DFT results

crystal  system  functional  restoring force on CuCl at 150.13 fs [eV/Å]  restoring force on CuCl at 181.39 fs [eV/Å]  restoring force on CuCl at 221.58 fs [eV/Å]  restoring force on CuCl at 270.7 fs [eV/Å]
copper (111) (clean starting surface, added chlorine coverage 9.1 nm⁻²)  recoil ejection of CuCl from the surface, CuCl incl. shared ligands, outward surface-normal recoil of 5.297 eV (one trajectory), 9 Cu-Cu, 2 Cu-Cl, 2 Cl-Cu surface bonds, Cu 1.60 Å below the top atom, 0.66 nm² cell, 0 K  r2SCAN molecular dynamics  0.91  0.94  0.69  0.33